At the r²SCAN level, an O vacancy holding one H (charge 0; as H on metal; the missing O was bonded to 1 In and 2 Ga; nearest metals Ga at 1.7 Å, Ga at 2.1 Å, In at 3.0 Å, Ga at 3.2 Å and Ga at 3.3 Å) in amorphous phase of In-Ga-Zn-O with 1:4:1 cation stoichiometry (remark: not checked against measurements; a learned potential made the glass; it may ionize in a larger cell; this form is never the stable one in HSE06) shows an overall ESR hyperfine broadening from In, Ga and H nuclei (standard deviation σ) of 745.5 mT, an rms EPR linewidth ΔB_rms (whole pattern, In, Ga and H hyperfine structure, top-contributing nucleus left out) of 21.1 mT and a normalized participation ratio of the spin density (~170-atom cell) of 0.027. According to HSE, a complex of a substitutional lithium impurity at the magnesium site and a vacancy on the magnesium sublattice (Li_Mg–V_Mg) in rocksalt magnesium oxide (charge 0, spin 1/2, about C2v symmetry, nucleus: Li with 6 O at 1.90 to 2.23 Å, part of the defect, 2.07 Å from the atom with the most spin) has an A(⁷Li) principal value (smallest in magnitude) of -1.78 MHz, an A(⁷Li) principal value (middle in magnitude) of -8.47 MHz and a largest-magnitude principal component of the ⁷Li HFC tensor of -10.9 MHz.